Calculated properties

HfV2SnS8 in P2/m / rVV10 / density 4.396 g/cm³ / mean distance to the nearest neighbour 2.447 Å / lattice constant a 6.227 Å / lattice constant b 3.508 Å / lattice constant c 11.34 Å / β of the conventional cell 90.32 °
trigonal TiW₃C₂N₂ in P3m1 / r²SCAN / density 13.19 g/cm³ / mean distance to the nearest neighbour 2.163 Å / lattice constant a 2.888 Å / lattice constant c 11.35 Å / mean distance from the Ti site to its 6 nearest neighbours 2.195 Å
RuAsS in P21 / r²SCAN / density 7.067 g/cm³ / mean distance to the nearest neighbour 2.341 Å / lattice constant a 5.936 Å / lattice constant b 5.922 Å / lattice constant c 6.013 Å / β of the conventional cell 112.3 °; vs measured: RuAsS (arsenopyrite type, P21/c): density = 7.08 g/cm³ (298 K, X-ray density)
pseudocubic CdIn₂Se₄ / PBEsol / density 5.520 g/cm³ / mean distance to the nearest neighbour 2.613 Å / lattice constant a 5.782 Å / lattice constant c 5.920 Å / mean distance from the Cd site to its 4 nearest neighbours 2.640 Å; vs measured: density = 5.54 g/cm³ (direct experimental density, not x-ray), a = 5.823 Å (298 K, a = c)
monoclinic Li₂HfSSe₂ in C2/m / r²SCAN / density 5.072 g/cm³ / mean distance to the nearest neighbour 2.523 Å / lattice constant a 20.65 Å / lattice constant b 3.732 Å / lattice constant c 6.513 Å / β of the conventional cell 93.97 °
trigonal GeP₄S₇ in P-3m1 / r2SCAN+rVV10 / density 3.202 g/cm³ / mean distance to the nearest neighbour 2.445 Å / lattice constant a 3.486 Å / lattice constant c 20.75 Å / mean distance from the P site to its 6 nearest neighbours 2.470 Å
trigonal CdZn₇O₈ in P3m1 / r²SCAN / density 5.848 g/cm³ / mean distance to the nearest neighbour 1.986 Å / lattice constant a 6.583 Å / lattice constant c 5.282 Å / mean distance from the Cd site to its 4 nearest neighbours 2.175 Å
cubic Sr₂RuAlS₆ in Fm-3m / r²SCAN / density 3.954 g/cm³ / mean distance to the nearest neighbour 2.543 Å / lattice constant a 9.408 Å / mean distance from the S site to its 2 nearest neighbours 2.352 Å
rhombohedral Bi₂RuAlO₆ in R-3m / r²SCAN / density 8.864 g/cm³ / mean distance to the nearest neighbour 1.999 Å / lattice constant a 5.406 Å / lattice constant c 14.26 Å / mean distance from the Al site to its 6 nearest neighbours 1.900 Å
triclinic Al₈GaSi in P1 / PBEsol / density 3.259 g/cm³ / mean distance to the nearest neighbour 2.786 Å / lattice constant a 4.900 Å / lattice constant b 4.906 Å / lattice constant c 7.458 Å / mean distance from the Al site to its first shell of neighbours 2.878 Å
orthorhombic GeSn₃TeSe₃ in Amm2 / r²SCAN / density 5.886 g/cm³ / mean distance to the nearest neighbour 2.821 Å / lattice constant a 4.197 Å / lattice constant b 12.09 Å / lattice constant c 8.820 Å / mean distance from the Ge site to its 6 nearest neighbours 2.993 Å
rhombohedral GdKSe₂ in R-3m / PBEsol / density 5.118 g/cm³ / mean distance to the nearest neighbour 2.982 Å / lattice constant a 4.193 Å / lattice constant c 22.65 Å / mean distance from the K site to its 6 nearest neighbours 3.277 Å
tetragonal MgCdO₂ in P4/mmm / r²SCAN / density 6.020 g/cm³ / mean distance to the nearest neighbour 2.266 Å / lattice constant a 3.205 Å / lattice constant c 4.532 Å / mean distance from the Mg site to its 6 nearest neighbours 2.266 Å
TiPtGe in P-43m / r²SCAN / density 9.566 g/cm³ / mean distance to the nearest neighbour 2.576 Å / lattice constant a 6.029 Å
orthorhombic Rh₃CuZn₄ in Cmcm / r²SCAN / density 9.984 g/cm³ / mean distance to the nearest neighbour 2.562 Å / lattice constant a 5.977 Å / lattice constant b 11.81 Å / lattice constant c 5.974 Å / mean distance from the Rh site to its first shell of neighbours 2.654 Å
tetragonal Na₂Li₂SeTe in P4mm / HSE06 / density 3.295 g/cm³ / mean distance to the nearest neighbour 2.779 Å / lattice constant a 4.360 Å / lattice constant c 7.064 Å / mean distance from the Na site to its first shell of neighbours 3.351 Å